Crystal; System; Theory; Remark; Result
silanol-terminated SiO2(101) in the α-cristobalite structure, αOH = 4.9 OH/nm² (single silanols only); "reaction O-SbBr2* + H2O → O-SbBr(OH)* + HBr (co-reactant's ligand exchange; following O-H* + SbBr3 → O-SbBr2* + HBr; the grafted Sb is bonded to one O of the surface), 1.63 nm² supercell"; transition-state theory on r2SCAN+rVV10; "this method missed its lab check on barriers; a barrierless path may exist; a lower path may exist; the products lie above the transition state"; "log₁₀ of the first-order rate constant for reaction from the adsorbed state, in s⁻¹, at 300 °C 5.0; log₁₀ of the first-order rate constant for reaction from the adsorbed state, in s⁻¹, at 400 °C 6.0"
(0001) face of beta-Si3N4 carrying 6.0 NH2 and 6.0 NH groups per square nanometer; etch step (*N)2(*NH)Si(OCH3) + HF(g) + H2O(g) → (*N)2SiF(OCH3)···*NH2 + H2O(g) (HF adding across the Si-N back bond (to *NH), with H2O as the proton's relay), cell area 1.50 nm²; transition-state theory on r2SCAN+rVV10; "this method missed its lab check on barriers; the products lie above the transition state"; "base-10 logarithm of the first-order rate constant in s⁻¹ for reaction of the adsorbed reactant at 25 °C -9.2; base-10 logarithm of the first-order rate constant in s⁻¹ for reaction of the adsorbed reactant at 250 °C 0.1; base-10 logarithm of the first-order rate constant in s⁻¹ for reaction of the adsorbed reactant at 600 °C 5.1"
Ge(100)-(2×1) surface with one OH and one H per dimer (all OH on the same side of the dimer row); etch step (*Ge)2(*GeH)Ge(OH) + HF(g) + HF(g) → (*Ge)(*GeH)GeF(OH) + *GeH + HF(g) (HF breaking the Ge-Ge back bond, with a second HF as the proton's relay), at the Ge (initially O 1.80 Å, Ge 2.44/2.45/2.52 Å) where the 2.44 Å bond breaks, 1.28 nm² cell area; transition-state theory on r2SCAN+rVV10; "this method missed its lab check on barriers; the relay never takes the proton"; "base-10 logarithm of the first-order rate constant in s⁻¹ for reaction of the adsorbed reactant at 25 °C -16.9; base-10 logarithm of the first-order rate constant in s⁻¹ for reaction of the adsorbed reactant at 250 °C -3.7; base-10 logarithm of the first-order rate constant in s⁻¹ for reaction of the adsorbed reactant at 600 °C 3.4"
hydroxylated wurtzite ZnO(10-10), with 3.0 terminal OH, 3.0 bridging OH and 3.0 H2O per nm²; etch step *Zn + *OH + HF(g) → *Zn-F + H2O(g) (HF turning OH into H2O), cell area 1.34 nm²; transition-state theory on rev-vdW-DF2//r2SCAN+rVV10; "not checked against measurements; the products lie above the transition state"; "base-10 logarithm of the first-order rate constant in s⁻¹ for reaction of the adsorbed reactant at 25 °C 9.2; base-10 logarithm of the first-order rate constant in s⁻¹ for reaction of the adsorbed reactant at 250 °C 10.7; base-10 logarithm of the first-order rate constant in s⁻¹ for reaction of the adsorbed reactant at 600 °C 11.4"
2×1-reconstructed diamond(001) surface, otherwise fully H-terminated; reaction F* + H* → HF(g) (recombinative desorption) at the two atoms of one dimer (C-F and C-H), 1.01 nm² supercell; transition-state theory on rev-vdW-DF2//r2SCAN+rVV10; r2SCAN+rVV10 missed its lab check on barriers; "log10(k/s⁻¹) at 700 °C -0.8; log10(k/s⁻¹) at 900 °C 2.0; log10(k/s⁻¹) at 1100 °C 3.9"
hydroxylated α-Al2O3(0001), with 5.1 terminal OH and 5.1 bridging OH per nm²; etch step *Al + *OH + HCl(g) → *Al-Cl + H2O(g) (HCl turning OH into H2O), 1.37 nm² cell; transition-state theory on HSE06-D3(BJ)//r2SCAN+rVV10; "not checked against measurements; a barrierless path may exist; a higher saddle may lie on the way; the products lie above the transition state; the saddle covers only a later part of the step"; "log₁₀[k(25 °C)/s⁻¹] for crossing the barrier from the path's starting point 11.0; log₁₀[k(250 °C)/s⁻¹] for crossing the barrier from the path's starting point 11.6; log₁₀[k(600 °C)/s⁻¹] for crossing the barrier from the path's starting point 11.9"
otherwise clean Si(001) surface in its 2×1 reconstruction under +1.5% in-plane strain; "reaction SiH2Cl* → SiH2* + Cl* (decomposition of an adsorbed fragment; the group's Cl moves to a surface Si atom that is three or more bonds from its site, and its Si atom bonds to a surface Si atom that is two bonds from its site) at the two atoms of one dimer (Si-SiH2Cl and Si-Cl), 2.44 nm² supercell"; transition-state theory on rev-vdW-DF2//r2SCAN+rVV10; "r2SCAN+rVV10 missed its lab check on barriers; a state with two lone dangling bonds may have a lower, spin-polarized form; the reference surface relaxed to a lower form"; "log10(k/s⁻¹) at 400 °C 7.7; log10(k/s⁻¹) at 600 °C 8.7; log10(k/s⁻¹) at 800 °C 9.3; log10(k/s⁻¹) at 1000 °C 9.7"
otherwise H-covered Si(110); "reaction PH2* + H* → PH* + H2(g) (elimination from an adsorbed fragment; the group's H leaves with the other site's H) at two bonded surface atoms (Ge-PH2 and Ge-H), 1.25 nm² cell"; transition-state theory on rev-vdW-DF2//r2SCAN+rVV10; "not checked against measurements; its electronic state is in doubt"; "log10 of the barrier-crossing rate constant (k in s⁻¹) at 400 °C 0.6; log10 of the barrier-crossing rate constant (k in s⁻¹) at 600 °C 3.8; log10 of the barrier-crossing rate constant (k in s⁻¹) at 800 °C 5.7; log10 of the barrier-crossing rate constant (k in s⁻¹) at 1000 °C 7.1"
otherwise bare InSb(110); "reaction AsH2C(CH3)3(g) + CH3* → AsHC(CH3)3* + CH4(g) (exchange with a surface group; the molecule's H atom bonds to the surface group's C atom, and the rest of the molecule stays on the surface) at a surface In atom, H adsorbed on a neighbouring Sb atom, 1.80 nm² slab cell"; transition-state theory on ωB97M-V//r2SCAN+rVV10; not checked against measurements; "log₁₀ of the first-order rate constant for reaction from the adsorbed state, in s⁻¹, at 300 °C 0.7; log₁₀ of the first-order rate constant for reaction from the adsorbed state, in s⁻¹, at 400 °C 2.5; log₁₀ of the first-order rate constant for reaction from the adsorbed state, in s⁻¹, at 500 °C 3.8"
hydroxylated monoclinic HfO2(-111), with 2.3 terminal OH and 2.3 bridging OH per nm²; reaction O-H* + Ga(NMe2)3 → O-Ga(NMe2)2* + HNMe2 (first ligand exchange), 1.31 nm² cell; transition-state theory on HSE06-D3(BJ)//r2SCAN+rVV10; "r2SCAN+rVV10 missed its lab check on barriers; the reference surface relaxed to a lower form; the surface rearranged as it relaxed"; "log₁₀ of the first-order rate constant for reaction from the adsorbed state, in s⁻¹, at 100 °C 8.0; log₁₀ of the first-order rate constant for reaction from the adsorbed state, in s⁻¹, at 200 °C 9.2; log₁₀ of the first-order rate constant for reaction from the adsorbed state, in s⁻¹, at 300 °C 10.0; log₁₀ of the first-order rate constant for reaction from the adsorbed state, in s⁻¹, at 400 °C 10.5"
(110) ZnF2 surface; ligand transfer F* + Hacac → acac* + HF, which hands acac to a top Zn atom (originally bonded to 5 F), 1.65 nm² supercell; transition-state theory on r2SCAN+rVV10; "this method missed its lab check on barriers; a lower path may exist; the products lie above the transition state"; "log10 of the first-order rate constant in s⁻¹ for reaction of the adsorbed reactant at 150 °C 1.1; log10 of the first-order rate constant in s⁻¹ for reaction of the adsorbed reactant at 250 °C 3.4; log10 of the first-order rate constant in s⁻¹ for reaction of the adsorbed reactant at 350 °C 5.0"